First-principles data

r2SCAN+U run on LiSr8Ti4Os3O24 in Pm-3m finished: formation energy = -2.9 eV/atom
r²SCAN run on In2WO3 in P-1 finished: formation energy = -1.5 eV/atom
r²SCAN run on Co5Pt in R32 finished: formation energy = 0.0 eV/atom
r2SCAN+rVV10 run on TiCu3P2 in P2/m finished: formation energy = -0.5 eV/atom